HSE06 ΔSCF on r2SCAN geometries predicts that an O atom (neighbours Ga at 1.86 Å (which has 4 O), Ga at 1.98 Å (5 O), In at 2.23 Å (5 O), In at 2.26 Å (5 O); 2.31 Å from the defect) at an O vacancy holding one H (charge +1; as H on metal; the missing O was bonded to 3 In; nearest metals In at 1.9 Å, In at 2.2 Å, In at 2.3 Å, Ga at 2.9 Å and Ga at 3.5 Å) in amorphous InGaZnO$_{4}$ quenched at 3 K/ps (remark: not checked against measurements; a learned potential made the glass; without the cell's charged background, about 0.2 eV higher per unit of positive charge) has a core-electron binding energy shift ΔCEBE of O 1s from the O mean in the defect-free film of 0.56 eV.